With r2SCAN+D3(BJ), we obtain for W3VS8 (P-6m2) a near-Fermi-level density of states (DOS, window half-width ≈ 0.4 eV) of 0.103 states/eV per atom, a spin polarization near E$_{F}$ of -49.92 % and a maximum local spin moment of 0.949 Bohr magnetons.
With optB86b-vdW, we obtain for Ru$_{7}$V (P$\bar{6}$m2) (remark: doubtful: it includes the strain energy of another functional's geometry) an enthalpy of formation of -0.07 eV atom⁻¹.
Calculations on C$_{2}$H$_{8}$N$_{4}$O$_{3}$ (P2$_{1}$/c) (0.5 GPa) with vdW-DF-C09 (remark: doubtful) yield a hole conductivity effective mass (directional harmonic mean) of 4.073 m_0.
With PBEsol, we obtain for Mn$_{2}$PbSTe$_{2}$ (Imm2) (remark: not the ground state) a maximum local spin moment of 4.213 Bohr magnetons.
With r2SCAN+rVV10, we obtain for Si$_{9}$C$_{7}$ (P3m1) a volume per atom of 11.3 A^3/atom.
Calculations on Ga$_{2}$Ag$_{2}$ScSr (P$\bar{3}$m1) (+1.5% uniaxial strain parallel to [0001]) with optB86b-vdW yield a volume per atom of 22.1 A^3/atom.
With PET-MAD-S 1.6 (machine-learned potential), we obtain for Mg$_{2}$Ba$_{2}$AsSbF$_{2}$ (P4mm) an elastic stiffness coefficient c$_{44}$ of 27.70 GPa, a Voigt-Reuss-Hill Poisson ratio ν$_{VRH}$ of 0.243, a polycrystalline longitudinal elastic wave velocity v$_{l}$ of 4.159 km s⁻¹, a speed of sound (shear waves, polycrystal) of 2.424 km s⁻¹ and a Debye temperature derived from elastic moduli of 275.5 K.
With GFN1-xTB (tight binding), we obtain for Si$_{5}$Ge$_{6}$C (P3m1) (-0.75% uniaxial strain parallel to [0001]) a strain energy per atom of 0.487 meV atom⁻¹ and a uniaxial stress σ (positive in tension) of -0.973 GPa.